First-principles data

According to r2SCAN, Li3Ba4H10 (No. 139) has a LSPR quality factor −ε′/ε″ (λ = 1064 nm) of 0.00, a 1064 nm reflectivity of 20 % and a reflectance difference between polarizations at 1064 nm of 10 points. At the r2SCAN level, apatite Ca5(PO4)3F shows a heat of formation of -3.26 eV/atom. Experiment gives it a formation enthalpy of -13744 kJ/mol for Ca10(PO4)6F2 (apatite, 298.15 K).